Calculations on the Hg_Ga defect in L12 Fe3Ga (12.5% Hg) with HSE06 hybrid DFT (remark: doubtful: the cells may be in different spin or electronic states, so their differences needn't come from the stated change) yield a density of states N(E) averaged over approximately E_F ± 0.4 eV of 0.453 states/eV per atom, an electron spin polarization in an energy window around E_F of -40.49 %, a net spin magnetisation per cell of 69.67 μ_B and a largest local spin magnetic moment μ_spin of 3.123 μ_B. With WC, we obtain for a MgAg8Sn2(110) slab (space group #12) (7.9 Å film) a workfunction of 4.08 eV. With SCAN, we obtain for HfTiGe2O8 (space group #44) a formation enthalpy of -2.68 eV/atom. Experimentally, AlAs (F-43m) has an ionisation energy of 6 eV. Calculations on the (110) surface of zinc-blende AlAs (space group F-43m) (8.0 Å film) with TPSS yield an IP of 5.46 eV. Calculations on the In_Nb defect in a sheet of niobium ditelluride (1 in 12) with r2SCAN meta-GGA yield a calculated energy of the lowest unoccupied state relative to the highest occupied state of 0.000 eV. Calculations on ZrVAg (space group #129) with HSE06 hybrid DFT yield a density of states N(E) averaged over approximately E_F ± 0.4 eV of 0.658 states/eV per atom. With MACE-MPA-0 (machine-learned potential), we obtain for FeAg5PdCu2 (space group #42) a cell volume per atom of 15.9 Å³ per atom. Calculations on Ru2GeSn (space group P4/mmm) with HSE06 hybrid DFT yield a density of states N(E) averaged over approximately E_F ± 0.2 eV of 0.158 states/eV per atom and a mean Fermi speed of 8.175 10⁵ m/s. With r²SCAN+D3(BJ)-ATM, we obtain for the Be_Pd defect in Pd2In3 (space group #164) (1 in 18) (remark: doubtful) a substitution energy E_sub of 2.07 eV. Calculations on a BeZn3Se4(100) slab (space group #121) (11.0 Å film) with HSE06 hybrid DFT yield an average nearest-neighbour interatomic distance of 2.283 Å, a height difference between the highest and lowest nuclei in the film of 11.59 Å and a shortest interatomic distance d_min of 2.144 Å. With HSE06 hybrid DFT, we obtain for a CsRbCd2P2(11-20) slab (space group #164) (6.6 Å film) an average nearest-neighbour interatomic distance of 2.793 Å, a height difference between the highest and lowest nuclei in the film of 5.399 Å and a shortest interatomic distance d_min of 2.401 Å. With r2SCAN meta-GGA, we obtain for the Au_Rh defect in C15 LaRh2 (1 in 16) a substitution energy E_sub of -0.11 eV. With DFT-LDA, we obtain for the (100) surface of Ni3CuAl2 (space group Cmmm) (6.9 Å film) (remark: doubtful: it includes the strain energy of another functional's geometry) a γ_surf of 2.45 J/m^2. With PBEsol+DMFT, we obtain for the Ag_Pd defect in Pd2NiZn (space group #225) (1 in 16) a largest lasting magnetic moment of any d shell in the paramagnetic regime of 0.808 μ_B and an instantaneous d-shell moment (maximum over sites) of 1.021 μ_B. Calculations on the He_i⁰ defect in Si5C (space group #10) (24-atom cell) with DFT (PBEsol) yield a density of states N(E) averaged over approximately E_F ± 0.4 eV of 0.130 states/eV per atom. Calculations on a Cd2Zn3S2Se3(11-20) slab (space group #160) (4.0 Å film) with r²SCAN+D4 yield an electron affinity of 3.44 eV.